| compound | case | theory | remark | result |
|---|---|---|---|---|
| amorphous HfO2 with 6.7 OH per nm² | reaction C2H6ClOSi* + H* → C2H7ClOSi at a full inhibitor layer of dichlorodimethylsilane (bound by SiMe2Cl2 + H* → SiC2H6Cl* + HCl; 3.3 per nm²), 1.19 nm² cell | rev-vdW-DF2//r2SCAN+rVV10 | r2SCAN+rVV10 missed its lab check on layers' densities and losses; one patch of a glass that a learned potential made; the saddle may be that of another motion | activation barrier 0.60 eV; largest E$_{a}$ from a path minimum 0.75 eV |
| Ru (0001), bare | H2O adsorbed on a full inhibitor layer of octylphosphonic acid (bound by OctPO3H2 → PC8H18O3* + ½ H2; 5.7 per nm²), 1.57 nm² supercell | rev-vdW-DF2//r2SCAN+rVV10 | r2SCAN+rVV10 missed its lab check on layers' densities and losses; includes a rearrangement of the surface | molecular adsorption energy, E(surface + molecule) − E(surface) − E(molecule) -0.96 eV |
| bare TiN(100) surface | bis(ethylcyclopentadienyl)ruthenium adsorbed on a full inhibitor layer of imidazole (bound by imidazole → C3H3N2* + ½ H2; 3.9 per nm²), 1.78 nm² supercell | rev-vdW-DF2//r2SCAN+rVV10 | not checked against measurements | molecular adsorption energy, E(surface + molecule) − E(surface) − E(molecule) -0.82 eV |
| dried amorphous SiO2, with strained, exposed Si and 1.4 free OH per nm² | tetrakis(dimethylamido)hafnium adsorbed on a full inhibitor layer of aniline (bound by aniline → C6H6N* + H*; 1.4 per nm²), 1.45 nm² cell | transition-state theory on HSE06-D3(BJ)//r2SCAN+rVV10 | not checked against measurements; one patch of a glass that a learned potential made; the slab has a lower form; with estimated vibrations | Arrhenius activation energy E$_{a}$,des for desorption of the intact molecule, T = 250 °C 1.72 eV; base-10 logarithm of the rate constant for desorption of the intact molecule in s⁻¹ at 150 °C 1.7; base-10 logarithm of the rate constant for desorption of the intact molecule in s⁻¹ at 250 °C 5.7; base-10 logarithm of the rate constant for desorption of the intact molecule in s⁻¹ at 350 °C 8.3 |
| W (110), bare | reaction HfCl4 → HfCl3* + Cl* at a full inhibitor layer of octylphosphonic acid (bound by OctPO3H2 → PC8H18O3* + ½ H2; 5.4 per nm²), 1.48 nm² supercell | optB88-vdW//r2SCAN+rVV10 | not checked against measurements; includes a rearrangement of the surface; other bonds change too; the inhibitors move aside, over an unknown barrier | ΔE$_{rxn}$ (separated reactants → adsorbed products) -0.12 eV |
| Cu (111), bare | reaction Ru(C6H6)(chd) → C12H13Ru* + H* (by C-H scission; Ru(C6H6)(chd) = (benzene)(1,3-cyclohexadiene)ruthenium) at a full inhibitor layer of butanethiol (bound by BuSH → C4H9S* + ½ H2; 6.1 per nm²), less one molecule per cell,, 1.48 nm² surface unit cell, gas-phase pressure of 10 Pa | transition-state theory on rev-vdW-DF2//r2SCAN+rVV10 | not checked against measurements; with estimated vibrations | Arrhenius parameter E$_{a}$ for the rate constant from the adsorbed state at 250 °C 2.81 eV; log k (base 10, k in s⁻¹) for the surface reaction from the adsorbed state at 250 °C -13.5; common logarithm of the rate coefficient for the reverse process (per second) at 250 °C 9.8; base-10 logarithm of the reactive sticking coefficient, 250 °C -27.7 |